formula & space group & system & measured & method & remark & result \\
\hline
tetragonal InN$_4$ScY$_2$ & No. 119 & - & - & r2SCAN meta-GGA & - & cell volume per atom 13.4 Å^3/atom \\
ReMo$_{2}$WSe$_{8}$ & Pmm2, #25 & (010) biaxial strain, ε = -2% & - & PBE+D3(BJ) & - & theoretical band gap E$_g$ 0.00 eV \\
trigonal Co$_5$Ni$_4$Pd & No. 156 & biaxially strained by -2.25% in the (0001) plane & - & DFT (PBEsol) & - & density of electronic states g(E) within roughly 0.2 eV on either side of the Fermi level 1.009 states/eV per atom; spin polarisation in the vicinity of the Fermi level -67.98 %; highest spin magnetic moment among all atomic sites 1.712 μ_B; average in-plane stress (σ$_{xx}$ + σ$_{yy}$)/2 (tensile > 0) -11.55 GPa \\
orthorhombic Ag$_3$Au$_3$In$_2$ & No. 25 & - & - & DFT (PBE) & doubtful: it includes the strain energy of another functional's geometry & enthalpy of formation 0.00 eV atom⁻¹ \\
hexagonal HfN$_2$W & No. 187 & biaxially strained by +1% in the (10$\bar{1}$0) plane & - & DFT-LDA & - & c-axis lattice parameter 5.862 Å; crystal density 15.12 g cm⁻³; mean nearest-neighbour distance 2.176 Å; shortest Hf–neighbor distance in the first coordination shell 2.312 Å; longest Hf–neighbour distance in the first coordination sphere 2.327 Å; ε$_{zz}$ (z normal to the (10$\bar{1}$0) plane) -0.584 % \\
CsSnBr3 & Pm-3m & on the lattice of CsSnI3 & - & PBE+SOC & - & theoretical smallest direct gap 1.028 eV \\
tetragonal magnesium zirconate & No. 140 & - & - & DFT (PBE) & - & cell volume per atom 12.7 Å^3/atom \\
magnesium oxide & - & sheet & - & DFT-LDA & - & E$_{vac}$ − E$_{CBM}$ 1.35 eV \\
SmNiFeGa$_{2}$ & I-4m2 & - & - & MACE-MPA-0 (machine-learned potential) & not the ground state; without LO-TO splitting & maximum zone-center phonon frequency (no LO-TO splitting) 220 cm^-1 \\
EuOs4Sb12 & Im-3 & +2% uniaxial strain along [111] & - & DFT (PBE) & doubtful & density of electronic states g(E) within roughly 0.4 eV on either side of the Fermi level 0.568 states/eV per atom; spin polarisation in the vicinity of the Fermi level 27.77 % \\
trigonal Mg$_2$S$_3$SeZn$_2$ & No. 156 & - & - & SevenNet-0 (machine-learned potential) & - & cell volume per atom 22.5 Å^3/atom \\
monoclinic La$_2$O$_9$V$_2$ & No. 12 & - & - & DFT (PBEsol) & - & enthalpy of formation -2.55 eV atom⁻¹ \\
trigonal ordered Ga$_{0.5}$Al$_{0.5}$As & No. 156 & biaxially strained by -2.4% in the (0001) plane & - & DFT (PBEsol) & - & cell volume per atom 22.2 Å^3/atom \\
orthorhombic CdMg$_2$S$_5$Zn$_2$ & No. 44 & - & - & DFT (PBEsol) & - & cell volume per atom 21.6 Å^3/atom \\
rhombohedral AlGaO$_3$ & No. 146 & biaxially strained by +3% in the (0001) plane & - & DFT (PBEsol) & - & cell volume per atom 10.0 Å^3/atom \\
CdBeSi$_{2}$P$_{4}$ & I$\bar{4}$, tetragonal & under 4 GPa & - & DFT (PBE) & - & theoretical smallest direct gap 1.383 eV \\
rhombohedral BiO$_3$Ru & No. 161 & - & - & SevenNet-l3i5 (machine-learned potential) & - & Hill shear modulus 39.62 GPa; E$_{VRH}$ 108.5 GPa; c$_{11}$ 235.3 GPa; c$_{12}$ 165.5 GPa; c$_{13}$ 113.0 GPa; c$_{33}$ 124.8 GPa \\
monoclinic Bi$_2$Ni$_3$Sn$_2$ & No. 12 & biaxially strained by +3% in the (001) plane & - & DFT (PBEsol) & - & density of electronic states g(E) within roughly 0.2 eV on either side of the Fermi level 0.492 states/eV per atom; total energy per atom referenced to zero strain 13.55 meV per atom; average in-plane stress (σ$_{xx}$ + σ$_{yy}$)/2 (tensile > 0) 3.775 GPa \\
Mo$_3$S$_4$Te$_2$ & - & sheet, uniaxial Δa/a$_0$ = +1.6% at fixed transverse dimensions, with a the shortest lattice vector & - & DFT (PBEsol) & doubtful & E$_{vac}$ − E$_{CBM}$ 3.52 eV \\
rhombohedral BaO$_6$SrZr$_2$ & No. 160 & - & - & rSCAN & - & cell volume per atom 14.5 Å^3/atom \\
rhombohedral HgSSnTe & No. 160 & - & - & DFT (PBE) & - & crystal density 5.448 g cm⁻³; mean nearest-neighbour distance 2.750 Å; unit-cell edge length a 4.270 Å; c-axis lattice parameter 27.74 Å; average Sn-site bond length (4 nearest neighbors) 3.172 Å \\
orthorhombic SSeSnZn & No. 26 & - & - & DFT-LDA & - & density of electronic states g(E) within roughly 0.4 eV on either side of the Fermi level 0.070 states/eV per atom; highest phonon frequency at q = 0 for the cell used in the calculation 345.1 cm^-1 \\
orthorhombic Co$_2$IrRuSi$_8$ & No. 47 & under 12 GPa pressure & - & r2SCAN meta-GGA & - & cell volume per atom 13.0 Å^3/atom \\
hexagonal CuGa$_2$InO$_4$ & No. 187 & biaxially strained by +1.6% in the (10$\bar{1}$0) plane & - & r2SCAN meta-GGA & - & cell volume per atom 12.1 Å^3/atom \\
monoclinic Al$_2$As$_6$Ga$_3$In & No. 5 & - & - & DFT-LDA & - & CBM effective mass 0.02 mₑ \\
monoclinic Ge$_3$Ni$_5$Pt$_3$Si$_5$ & No. 6 & - & - & BLYP & - & density of electronic states g(E) within roughly 0.4 eV on either side of the Fermi level 0.301 states/eV per atom \\
15R-SiC & R3m & +0.5% biaxial strain in the (0001) plane & SiC (6H, P63mc): hole mass 1 m_e (p-type, Hall measurements) & AM05 & - & direction-averaged hole mass m$_h$ (harmonic mean) 0.617 mₑ \\
zinc-blende Si$_{0.5}$Ge$_{0.5}$ & No. 216 & - & - & MS2 & doubtful: it includes the strain energy of another functional's geometry & relative energy vs. the Cm polymorph 4.24 meV per atom \\
B3 aluminum phosphide & - & - & band gap 2.45 eV (zincblende, 298 K, indirect) & WC & - & theoretical band gap E$_g$ 1.46 eV \\
hexagonal Nb$_3$Se$_4$ & No. 176 & with the lattice vectors of Nb$_3$Te$_4$ & - & r2SCAN meta-GGA & - & bulk modulus 12 GPa \\
tetragonal AlBiO$_6$Ti$_2$ & No. 123 & - & - & BLYP & doubtful & density of electronic states g(E) within roughly 0.2 eV on either side of the Fermi level 0.080 states/eV per atom \\
monoclinic GeN$_2$OSi & No. 8 & - & - & DFT (PBEsol) & doubtful & direction-averaged hole mass m$_h$ (harmonic mean) 2.857 mₑ \\